Simulation summary

Ba2YCu4O8 (space group Cmmm)
functional: r²SCAN
largest atomic moment: 0.47 μB
magnetisation: 0.00 T
size of the spin polarisation at Fermi level: 0.00 %

orthorhombic FeGa (space group Pmna)
functional: r²SCAN
largest atomic moment: 2.56 μB
magnetisation: 0.00 T
size of the spin polarisation at Fermi level: 0.00 %
lead of parallel spins over the best other order: -4 meV per magnetic atom

tetragonal SrBiMn2O6 (space group I4mm)
functional: r²SCAN
largest atomic moment: 2.95 μB
magnetisation: 0.70 T
size of the spin polarisation at Fermi level: 100 %
lead of parallel spins over the best other order: 38 meV per magnetic atom

arupite (Ni3(PO4)2·8H2O)
functional: r2SCAN+U+rVV10
largest atomic moment: 1.73 μB
magnetisation: 0.00 T
lead of parallel spins over the best other order: -2 meV per magnetic atom

Mg2VO4 (space group I41/amd)
functional: r2SCAN+U
remark: the magnetic order is undecided
largest atomic moment: 0.76 μB
magnetisation: 0.16 T
lead of parallel spins over the best other order: 0.0 meV per magnetic atom

tetragonal Eu2Pd3AuGe4 (space group P-4m2)
functional: r²SCAN
largest atomic moment: 6.77 μB
magnetisation: 0.00 T
size of the spin polarisation at Fermi level: 0.00 %
lead of parallel spins over the best other order: -11.6 meV per magnetic atom

orthorhombic Gd2TiO5 (space group Pnma)
functional: r2SCAN+U
remark: the magnetic order is undecided
largest atomic moment: 6.87 μB
magnetisation: 0.00 T
lead of parallel spins over the best other order: -3 meV per magnetic atom

tetragonal Ti2NbZn (space group I4/mmm)
functional: r²SCAN
remark: the magnetic order is undecided
largest atomic moment: 0.32 μB
magnetisation: 0.12 T
size of the spin polarisation at Fermi level: 11 %
lead of parallel spins over the best other order: 0.0 meV per magnetic atom